Computed values

Task: estimate the r2SCAN+rVV10 result for Co₄N in Pm3̄m (ε_biax = +0.8% in the (001) plane).
Answer: net magnetization 1.35 μB/atom

Q: What does DFT-PBEsol give for γ-TiCu (biaxially strained by +2.4% in the (100) plane, cell otherwise fixed)?
A: The density of states N(E) averaged over approximately EF ± 0.2 eV is 0.635 states/eV per atom, the average band velocity magnitude at EF is 3.782 10⁵ m/s, the strain energy is 15.27 meV/atom and the mean in-plane stress (negative in compression) is 6.896 GPa.